beta-Si3N4 (P63/m), Ge on Si's site, net spin 0 μB at charge 0 and 1 μB at charge -1 by HSE06 (remark: one charge is never the lowest (negative U)) → mass-weighted displacement ΔQ between charge states 0 and -1 2.59 amu^½ Å, maximum displacement of any atom between the q = 0 and q = -1 geometries 0.24 angstrom
gas-phase electron-impact dissociative ionization SnOI₂ + e⁻ → SnI₂⁺ (rearranged) + O + 2e⁻ by r²SCAN-D4//ωB97X-D3(BJ) (remark: not checked against measurements) → 0 K thermochemical limit for the reaction 11.37 eV
polar orthorhombic Hf₀.₅Zr₀.₅O₂ (space group 29) with cation-site Y at 6.25% and compensating O vacancies on 1.56% of the O sublattice, stress-free, one quasi-random Hf15Zr15Y2O63 cell, uniform polarization reversal through the tetragonal structure by LDA (remark: not checked against measurements) → energy barrier for polarization reversal 39.4 meV per formula unit, ΔE between final and initial polarization states, E_final − E_initial, with dopants kept on their original sites 14.9 meV per formula unit, ½ΔP on switching, c-axis component 51.2 μC/cm2
gaseous CoCp(CO)2⁺, doublet, cation of: dicarbonyl(cyclopentadienyl)cobalt by ωB97X-D3(BJ) → shortest Co–C bond length (central atom to ligand) 1.862 angstrom, longest centre–ligand distance r_max(Co–C) 2.141 angstrom, bond angle ∠(C–Co–C) 100 deg, ∠C–Co–Cp 126 deg
α-cristobalite SiO₂(101) (Si-H coverage 4.9 nm⁻²), reaction Si-H* + MoOCl4 → Si-(MoOCl4·H)*, 1.63 nm² cell, gas at 10 Pa by transition-state theory on optB88-vdW//r²SCAN+rVV10 (remark: r2SCAN+rVV10 missed its lab check on sticking probabilities; with estimated vibrations) → log10(k/s⁻¹) from the adsorbed state at 250 °C -0.6
4H-silicon carbide (P6₃mc), F_C–Fᵢ pair, 4H polytype, charge 0, on the C site with 4 Si at 1.89 Å, atom: Si with 1 F at 1.74 Å and 3 C at 1.83 to 1.85 Å, 1.7 Å from the defect by HSE06 ΔSCF on r²SCAN geometries (remark: such values missed their lab check; the frozen core may make Si's shifts 10 to 20% too large; less sure, as charge may have moved towards the hole) → silicon 2p core-electron binding energy minus its value at the same site in the defect-free lattice 0.38 eV, ΔEB(Si 2p) relative to the perfect-crystal Si site average 0.36 eV
free-standing (110) slab of polar orthorhombic (Pca21) Hf₀.₅Zr₀.₅O₂ with 12 cation layers, polar axis c, Hf and Zr in alternate planes, bare by r²SCAN+rVV10 (remark: not checked against measurements) → σ_surf along the 5.06 Å cell vector (tension-positive convention) -2.56 N/m, in-plane surface stress normal to the 5.06 Å lattice vector (positive = tensile) 0.77 N/m, absolute value of the shear surface stress τxy with x parallel to the 5.06 Å lattice vector 0.02 N/m
[Zr(H₃SiO₄)₂(OH)₂(H₂O)₃](aq), pentagonal bipyramidal, singlet, ligand bound by 2 O, protonated at O ×6; ligand, in any protonation state: silicate by ωB97M-V/SMD//B3LYP-D4 with no outer waters → lowest Wiberg bond order from Zr to the ligand's O 0.61, highest Wiberg bond order from Zr to the ligand's O 0.67, smallest WBI between Zr and coordinated OH⁻ 0.68, WBI_max(Zr–OH) 0.86, lowest Zr–OH2 Wiberg bond index 0.26, max Wiberg BO for Zr–aqua bonds 0.28
one adsorbed Co atom on an Pd(100) substrate by PBEsol → adatom–Pd bond length (shortest) at the lowest-barrier diffusion transition state 2.27 angstrom, adatom height at the transition state of the easiest hop, relative to the clean surface's outermost atom 1.64 angstrom, Bader charge at the saddle point of the lowest-barrier hop 0.39 e, adatom spin moment magnitude (Hirshfeld) at the lowest-barrier hopping saddle point 2.34 μ_B
otherwise H-covered Si(001)-2×1 with rebonded SB steps, reaction Si2H6(g) → Si2H5* + H* (dissociative adsorption) at two neighbouring rebonded atoms at a step's foot (bare Si and bare Si), 4.73 nm² cell by transition-state theory on rev-vdW-DF2//r²SCAN+rVV10 (remark: r2SCAN+rVV10 missed its lab check on barriers) → log10 of the reaction rate per free site in s⁻¹ from the gas at 1 Torr and 1000 °C 4.6
L12 ScRh₃ by r²SCAN with spin–orbit coupling + Boltzmann transport (remark: the same calculation in r2SCAN missed its lab check) → electron-phonon resistivity ρe-ph at T = 295 K 15.3 μΩ cm, electron-phonon resistivity ρe-ph at T = 373 K 19.4 μΩ cm, electron-phonon resistivity ρe-ph at T = 673 K 34.3 μΩ cm
Nb,N-codoped t-HfO₂ (P42/nmc) with 3.12% Nb on the cation sublattice and 1.56% N on the anion sublattice, stress-free, one quasi-random Hf31NbO63N cell by LDA (remark: the same calculation in r2SCAN+rVV10 missed its lab check) → energy above the polar orthorhombic phase (Pca2_1) 65.1 meV per formula unit
gas-phase dissociation TaCl5(NMe3) → TaCl5 + NMe3 by ωB97M-V//ωB97X-D3(BJ) (remark: not checked against measurements) → BDE(0 K) 1.12 eV
the reaction Ta(CH3O)3(NH2)* → Ta(CH3OH)(CH3O)2(NH)* on N-terminated ε-TaN(10-11) by RPBE//rev-vdW-DF2 (remark: this method puts whole depositions too far uphill) → ΔrE for separately adsorbed species 0.62 eV
amorphous InGaZnO4 of low density (4.75 g/cm³), Zn atom (bonded to 4 O; 3.74 Å from the defect) at interstitial H (charge -1; as a hydroxyl; nearest metals Ga at 2.4 Å, Zn at 2.6 Å, In at 2.8 Å, Zn at 3.3 Å and Zn at 3.4 Å) by LAK on r²SCAN geometries (remark: such values missed their lab check; a learned potential made the glass; metals trap two of the electrons, and in HSE06 such forms are almost never as stable as charge +1; includes a lasting rearrangement of the glass) → nuclear quadrupole coupling constant C_Q of ⁶⁷Zn -9.7 MHz
gas-phase ion-pair formation e⁻ + Mn(MeCp)(CO)3 → Mn(MeCp)(CO)2⁻ + CO⁺ + e⁻ by B2GP-PLYP-D3(BJ)//ωB97X-D3(BJ) (remark: not checked against measurements; the double hybrid and the other functionals disagree; spin-contaminated) → 0 K thermochemical limit for the reaction 16.45 eV
H/Ru(0001) (1 ML, fcc hollow), surface Ru atom (bonded to 4 H and 9 Ru; 0.1 Å above the adsorbate-free surface's top heavy atom) beside intact adsorbed O3, coverage 0.99 per nm² by PBEsol ΔSCF on r²SCAN+rVV10 geometries (remark: at best metastable, as a reacted form is lower; a bond of the surface opens) → Ru 3d5/2 BE (vs. EF, one-point calibration to experiment) 279.92 eV, Ru 3d5/2 CLS relative to the substrate component -0.07 eV
an O vacancy near the interface of amorphous HfO2 on amorphous In2O3, 1.6 Å into the amorphous In2O3 from interface 2, total charge +1, reaction: H in the O vacancy → the vacancy + H on a nearby anion by r2SCAN (remark: one path at one site in one model; may include a change elsewhere in the stack; not checked against measurements) → ΔE‡ (forward) 1.13 eV
BCl3 adsorbed on Mo(111) by detailed balance with unit sticking on rev-vdW-DF2 (remark: this method missed its lab check on binding energies) → lg(k_des/s⁻¹) at T = 200 °C -10.8, lg(k_des/s⁻¹) at T = 300 °C -6.2, lg(k_des/s⁻¹) at T = 400 °C -3.0
orthorhombic hafnium oxide (Pca2₁), C_O–V_O pair, in the lowest form on its migration path by HSE06 (remark: a rival form or path lies close; not checked against measurements) → V_rel (q = -2, EF = VBM) 5.8 Å3, ΔV_rel (q = -2, EF = EC) 3.0 Å3
(131)-oriented orthorhombic titanium disilicide surface (Fddd), outer planes as cut: TiSi2/TiSi2/TiSi2/TiSi2 at depths of 0.0/0.6/2.3/2.9 Å, axes: 4.8 × 8.3 × 8.5 Å by RPBE//rev-vdW-DF2 (remark: not checked against measurements) → vacuum work function 4.0 eV; vs measured: TiSi2 (Fddd): work function 3.95 eV
gaseous CrI, name: chromium monoiodide by B2GP-PLYP-D3(BJ)//ωB97X-D3(BJ) (remark: not checked against measurements; a ground state's spin is unsure; probably a little low, as the bonds to iodine come out too short) → vertical detachment energy of the anion 1.37 eV
Ge(100)-(2×1), with one Cl on each dimer atom, etch step (*Ge)2(*GeCl)GeCl + NH3(g) → (*Ge)2(*GeCl)Ge(NH2) + HCl(g) (NH3 replacing Cl), 1.28 nm² cell by HSE06-D3(BJ)//r²SCAN+rVV10 (remark: r2SCAN+rVV10 missed its lab check on barriers; the saddle may be that of another motion) → reaction barrier measured from the adsorbed initial state 0.84 eV, transition-state energy relative to the separated reactants 0.45 eV, back-reaction barrier from an intermediate 0.08 eV, overall energy barrier (largest increase from any state to a subsequent one, including desorption) 1.02 eV
gas-phase reaction Sc(OiPr)3 + NH3 → Sc(NH2)(OiPr)2 + iPrOH by transition-state theory on PBE0-D3(BJ) (remark: not checked against measurements; the saddle lies below the separated products; the reactants first form a complex; the barrier from the reactants' complex may be much higher) → log10 k_eff (s⁻¹) per molecule at 100 Pa co-reactant pressure and 200 °C 0.1, log10 k_eff (s⁻¹) per molecule at 100 Pa co-reactant pressure and 300 °C 1.6, log10 k_eff (s⁻¹) per molecule at 100 Pa co-reactant pressure and 400 °C 2.7